| Compound | Symmetry | System | Method | Remark | Result |
|---|---|---|---|---|---|
| LaYCu2Si2 | P-3m1 | - | DFT (PBEsol) | - | DOS within ~0.2 eV of EF 0.358 states/eV per atom; GH 58.36 GPa; polycrystalline Young's modulus (Hill) 145.8 GPa; C11 200.1 GPa; C12 52.80 GPa; C13 69.90 GPa |
| ZnMn3La2Si4 | P-4m2, no. 115 | no spin | DFT (PBEsol) | - | DOS within ~0.2 eV of EF 1.115 states/eV per atom; energy referenced to the solution from a ferromagnetic initial guess 235.6 meV per Mn atom |
| Al5Cu2 | I4/mmm, no. 139 | -2.25% biaxial strain in the (100) plane, other dimensions held | r2SCAN meta-GGA | - | DOS within ~0.2 eV of EF 0.330 states/eV per atom; energy relative to the unstrained structure 12.47 meV/atom; average in-plane stress (tensile positive) -6.237 GPa |
| Bi2Ni2YCe | P-4m2, no. 115 | - | DFT (PBEsol) | doubtful | DOS within ~0.2 eV of EF 1.312 states/eV per atom |
| Co2LaMgSb2 | P-3m1, no. 164 | - | r2SCAN meta-GGA | - | DOS within ~0.2 eV of EF 0.636 states/eV per atom |
| AlCuCo | I4mm, no. 107 | at 8 GPa | r2SCAN+rVV10 | - | DOS within ~0.2 eV of EF 0.414 states/eV per atom; average Fermi velocity 4.452 10⁵ m/s |
| In3NiCo2 | P4/mmm, no. 123 | - | DFT-LDA | - | DOS within ~0.2 eV of EF 0.667 states/eV per atom; degree of spin polarisation around EF 3.21 %; maximum atom-resolved spin moment 0.453 μ_B |
| WSe3 (tungsten triselenide) | Pm-3m, no. 221 | - | optB88-vdW | - | DOS within ~0.2 eV of EF 0.708 states/eV per atom; average Fermi velocity 5.750 10⁵ m/s |
| SnCo7 | Fm-3m, no. 225 | - | WC | - | DOS within ~0.2 eV of EF 1.392 states/eV per atom; degree of spin polarisation around EF -70.48 %; maximum atom-resolved spin moment 1.780 μ_B |
| Zn6NbHf | P4/mmm, no. 123 | - | DFT (PBEsol) | - | DOS within ~0.2 eV of EF 0.492 states/eV per atom; GH 62.38 GPa; polycrystalline Young's modulus (Hill) 160.7 GPa; C11 174.0 GPa; C12 106.2 GPa; C13 99.05 GPa |
| Cu2Ni | P-3m1, no. 164 | - | DFT (PBEsol) | - | DOS within ~0.2 eV of EF 0.602 states/eV per atom; average Fermi velocity 4.711 10⁵ m/s |
| Y2Fe2In | Cmmm | +1.6% biaxial strain in the (010) plane, other dimensions held | r2SCAN+rVV10 | - | DOS within ~0.2 eV of EF 0.802 states/eV per atom; energy relative to the unstrained structure 6.671 meV/atom; average in-plane stress (tensile positive) 3.146 GPa |
| Fe4CoTi | F-43m, no. 216 | - | vdW-DF2 | doubtful | DOS within ~0.2 eV of EF 1.456 states/eV per atom; degree of spin polarisation around EF -35.42 %; maximum atom-resolved spin moment 1.782 μ_B |
| Y2TaCo2 | Immm | - | vdW-DF-cx | - | DOS within ~0.2 eV of EF 0.950 states/eV per atom |
| TaCs2I6 | P-3m1, no. 164 | - | PBEsol+SOC | - | DOS within ~0.2 eV of EF 0.878 states/eV per atom |
| Rh5Pd3Cr | Imm2, no. 44 | - | DFT (PBEsol) | - | DOS within ~0.2 eV of EF 1.140 states/eV per atom; degree of spin polarisation around EF 10.97 %; maximum atom-resolved spin moment 1.047 μ_B |